Computed values

Compound  Case  Theory  Remark  Result
cubic CdSe(110)/InGaSb₂(112) [zincblende (110)] interface, fit 2  -  r2SCAN+rVV10 with dielectric-dependent hybrid r2SCAN band edges  not checked against measurements  band offset VBM(CdSe) − VBM(InGaSb₂) -1.65 eV; band offset CBM(CdSe) − CBM(InGaSb₂) 0.05 eV
P63/mmc Ti3Al(0001) on R-3c AlF3(10-11)  -  r2SCAN+rVV10 with HSE06 band edges  this method failed a lab check: a barrier's change between two metals on one substrate  n-type barrier height 2.90 eV; p-type barrier height 7.84 eV
LaRu₂(111) grown on Lu₂Si₂O₇(110)  -  r2SCAN+rVV10  -  shortest interfacial contact distance 2.20 Å; interface dipole potential step ΔV -0.29 eV
substitutional In at the SiO₂/Si(001) interface, Si site, dimer model  1.69×10¹⁴ per cm²  DFT-r2SCAN  a nearly equal site gives another shift; an idealized interface; this method failed its lab check  interfacial segregation energy (Si bulk reference) -0.15 eV
Ge/Si(111) heterojunction with Cu incorporated interstitially at the interface  1.95×10¹⁴ per cm²  DFT-r2SCAN  another sort of site lies lower  interstitial energy in the silicon interior with respect to the main interface site -0.01 eV; interfacial interstitial energy relative to the main interface site 0.00 eV; energy on the substitutional site in the first atomic layer of Ge relative to the main interface site -0.34 eV; ΔE (substituting for Ge in Ge atomic layer 2, relative to the main interface site) -0.47 eV; interstitial energy in the germanium interior with respect to the main interface site 0.59 eV; ΔE vs. main interface site (Ge site, Ge interior) -0.60 eV
BeSe(100) contacted by Fe₂B(001)  -  r2SCAN+rVV10 with HSE06 band edges  this method failed a lab check: a barrier's change between two metals on one substrate  n-type barrier height 2.05 eV; p-type barrier height 1.29 eV
film of W(110) on ScN(001)  -  r2SCAN+rVV10 with HSE06 band edges  -  n-type barrier height -0.21 eV
F-43m BN(100) on P21/c Ca3WO6(001)  -  r2SCAN+rVV10  -  ideal work of separation 2.54 J/m^2; shortest interfacial contact distance 1.39 Å; interface dipole potential step ΔV 2.50 eV
B₆P(101̄1)/AlInAs₂(112) [zincblende (110)] interface  -  r2SCAN+rVV10 with HSE06 band edges  -  band offset VBM(B₆P) − VBM(AlInAs₂) -0.66 eV; band offset CBM(B₆P) − CBM(AlInAs₂) 1.15 eV
CoSi₂(110) grown on Sr₃SnO(110)  -  r2SCAN+rVV10  -  ideal work of separation 1.39 J/m^2; shortest interfacial contact distance 3.10 Å; contact potential 3.23 eV
InTi electrode on a-HfO₂  -  r2SCAN with HSE06 band edges  a learned potential made the glass; doubtful  p-type barrier height 4.149 eV
Ba3Ir on amorphous HfO2  -  r2SCAN with HSE06 band edges  a learned potential made the glass; doubtful  p-type barrier height 4.661 eV